{"compound": "NF3 on clean amorphous InGaZnO4", "system": "intact molecule, surface coverage 0.86 nm^-2", "method": "HSE06-D3//r2SCAN+rVV10", "remark": "not checked against measurements; one small patch, and a learned potential made the glass; at best metastable, as a reacted form is lower in r2SCAN+rVV10", "Ead (negative values indicate attraction to the surface) [eV]": -0.37}
{"compound": "CH3 on an amorphous HfO2 film surface with [OH] = 6.7 nm⁻²", "system": "intact molecule, surface coverage 0.84 nm^-2", "method": "ωB97M-V//r2SCAN+rVV10", "remark": "not checked against measurements; one small patch, and a learned potential made the glass", "Ead (negative values indicate attraction to the surface) [eV]": -0.20}
{"compound": "SiMe3(OMe) adsorbed on bare Ir(111)", "system": "coverage 0.98 per nm², intact", "method": "vdW-DF2", "remark": "the same calculation in r2SCAN+rVV10 missed its lab check", "Ead (negative values indicate attraction to the surface) [eV]": -0.53}
{"compound": "H2O/diamond(111) with 1 ML of H atop the surface C atoms", "system": "intact molecule, surface coverage 1.14 nm^-2", "method": "CCSD(T)-corrected RPA+rSE//r2SCAN+rVV10", "remark": "not checked against measurements", "Ead (negative values indicate attraction to the surface) [eV]": -0.09}
{"compound": "2,2,6,6-tetramethyl-3,5-heptanedione (enol) adsorbed on bare Cu(111)", "system": "intact molecule, surface coverage 0.67 nm^-2", "method": "r2SCAN+rVV10", "remark": "this method missed its lab check", "Ead (negative values indicate attraction to the surface) [eV]": -1.02}
{"compound": "HCOOH adsorbed on α-cristobalite SiO2(101) with 4.9 Si-CH3 per nm²", "system": "intact molecule, surface coverage 0.61 nm^-2", "method": "rev-vdW-DF2//r2SCAN+rVV10", "remark": "not checked against measurements", "Ead (negative values indicate attraction to the surface) [eV]": -0.44}
{"compound": "CoCp2 adsorbed on bare Mo(110)", "system": "intact molecule, surface coverage 0.89 nm^-2", "method": "r2SCAN+rVV10", "remark": "this method missed its lab check; partly dissociated, with a bond stretched by over 18%", "Ead (negative values indicate attraction to the surface) [eV]": -3.49}
{"compound": "HNMe2 adsorbed on θ-TaN(0001), with a full layer of NH in the places of the next N", "system": "intact molecule, surface coverage 1.12 nm^-2", "method": "r2SCAN+rVV10", "remark": "not checked against measurements; an idealized termination", "Ead (negative values indicate attraction to the surface) [eV]": -0.43}
{"compound": "Al(pentane-2,4-dionato)Cl2 adsorbate on CoAl(110) with mixed Al/Co termination", "system": "acac: acetylacetonate", "method": "rev-vdW-DF2", "remark": "this method missed its lab check", "adsorption energy, with more negative values meaning stronger binding [eV]": -2.12, "formation energy referenced to solid Al and gas-phase CH4, H2O, HCl and H2 [eV]": -1.02}
{"compound": "adsorbed SiCl4 on the O-terminated TiN(111) surface, where O fully occupies the next N layer and every third O carries one H", "system": "intact molecule, surface coverage 1.08 nm^-2", "method": "vdW-DF2", "remark": "not checked against measurements; an idealized termination", "Ead (negative values indicate attraction to the surface) [eV]": -0.49}
{"compound": "Si(OEt)4 adsorbed on amorphous Al2O3 with 7.2 F per nm²", "system": "coverage 0.45 per nm², intact", "method": "rev-vdW-DF2//r2SCAN+rVV10", "remark": "not checked against measurements; one small patch, and a learned potential made the glass; the surface is metastable, as it has a lower form", "Ead (negative values indicate attraction to the surface) [eV]": -1.97}
{"compound": "EtCpH adsorbed on Ru(10-15)", "system": "EtCpH: 1-ethylcyclopentadiene", "method": "optB88-vdW//rev-vdW-DF2", "remark": "the same calculation in rev-vdW-DF2 missed its lab check", "adsorption energy, with more negative values meaning stronger binding [eV]": -2.96, "ΔEf [CH4(g)/H2(g) reference] [eV]": 4.12}
{"compound": "SiH3(NiPr2)/hydroxylated m-ZrO2(-111), bridging OH density 4.5 nm⁻²", "system": "intact molecule, surface coverage 0.75 nm^-2", "method": "HSE06-D3//r2SCAN+rVV10", "remark": "not checked against measurements; a bond of the surface opens", "Ead (negative values indicate attraction to the surface) [eV]": -1.63}
{"compound": "CH3NCCH2* on the Si-terminated RhSi(011) surface (MnP structure type, axes b < a < c)", "method": "RPBE//rev-vdW-DF2", "remark": "the same calculation in rev-vdW-DF2 missed its lab check", "adsorption energy, with more negative values meaning stronger binding [eV]": -1.24, "formation energy taking CH4(g), NH3(g) and H2(g) as reference states [eV]": 4.13}
{"compound": "ZrCl4 on Cl-terminated Si(111), all top-layer Si dangling bonds capped by Cl", "system": "intact molecule, surface coverage 0.87 nm^-2", "method": "ωB97M-V//r2SCAN+rVV10", "remark": "not checked against measurements", "Ead (negative values indicate attraction to the surface) [eV]": -0.39}
{"compound": "(CH3)3CNH2/MoSi2(110) (tetragonal phase, Mo/Si-terminated)", "method": "optB88-vdW//rev-vdW-DF2", "remark": "the same calculation in rev-vdW-DF2 missed its lab check", "adsorption energy, with more negative values meaning stronger binding [eV]": -1.42, "formation energy taking CH4(g), NH3(g) and H2(g) as reference states [eV]": 1.18}
{"compound": "SiHMe3 adsorbed on bare anatase TiO2(101)", "system": "intact molecule, surface coverage 0.86 nm^-2", "method": "rev-vdW-DF2//r2SCAN+rVV10", "remark": "not checked against measurements", "Ead (negative values indicate attraction to the surface) [eV]": -0.61}
{"compound": "AlCl/θ-CuAl2(001) (Al-terminated)", "method": "RPBE//rev-vdW-DF2", "remark": "the same calculation in rev-vdW-DF2 missed its lab check", "adsorption energy, with more negative values meaning stronger binding [eV]": -1.33, "formation energy w.r.t. Al(s) + HCl(g) + H2(g) [eV]": -0.99}
{"compound": "CpH adsorbed on bare Rh(111)", "system": "intact molecule, surface coverage 1.01 nm^-2", "method": "vdW-DF2", "remark": "the same calculation in r2SCAN+rVV10 missed its lab check", "Ead (negative values indicate attraction to the surface) [eV]": -1.04}
{"compound": "tBuNH2 adsorbed on β-Si3N4(0001) with 6.0 NH2 and 6.0 NH per nm²", "system": "intact molecule, surface coverage 0.67 nm^-2", "method": "r2SCAN+rVV10", "remark": "not checked against measurements", "Ead (negative values indicate attraction to the surface) [eV]": -0.51}
{"compound": "RuI3 adsorbed on Al-terminated RuAl(100)", "method": "RPBE//rev-vdW-DF2", "remark": "the same calculation in rev-vdW-DF2 missed its lab check; some starts fell apart, so it may be short-lived", "adsorption energy, with more negative values meaning stronger binding [eV]": -4.42, "formation energy w.r.t. Ru(s) + HI(g) + H2(g) [eV]": -3.25}
{"compound": "Mo2N(001) slab (β phase, Mo/N termination) with CH3CCH adsorbed", "method": "rev-vdW-DF2", "remark": "this method missed its lab check", "adsorption energy, with more negative values meaning stronger binding [eV]": -2.80, "ΔEf [CH4(g)/H2(g) reference] [eV]": 2.03}
{"compound": "atomic N adsorbed on bare Cu2O(111)", "system": "coverage 0.81 per nm²", "method": "RPBE-D3//r2SCAN+rVV10", "remark": "not checked against measurements; distant slab atoms move, so it may depend on the cell's size; the surface is metastable, as it has a lower form", "Ead (negative values indicate attraction to the surface) [eV]": -2.59, "adsorption energy relative to ½ N2 [eV]": 2.47}
{"compound": "Ti(OMe)4 adsorbed on bare Ge(100), with buckled dimers (p(2×2))", "system": "intact molecule, surface coverage 0.78 nm^-2", "method": "HSE06-D3//r2SCAN+rVV10", "remark": "the same calculation in r2SCAN+rVV10 missed its lab check; counts from the monomer, though the vapour can be largely dimers", "Ead (negative values indicate attraction to the surface) [eV]": -1.45}